Computed values

When a primary knock-on boron atom in boron nitride [No. 216] (one 74 eV recoil event along [0.34 0.92 -1] in a 184-atom cell at 0 K, 4-fold coordinated by N, launched 49° from the vector to a bonded neighbour, initial line of flight passing 0.6 Å from the B atom 2.5 Å ahead) is calculated with r²SCAN molecular dynamics, the PKA displacement at t = 22.65 fs is 3.60 angstrom, the PKA displacement at t = 34.66 fs is 3.02 angstrom, the PKA displacement at t = 51.6 fs is 2.91 angstrom, the PKA displacement at t = 75.95 fs is 3.12 angstrom, the PKA displacement at t = 115.38 fs is 3.03 angstrom and the PKA displacement at t = 171.25 fs is 2.83 angstrom.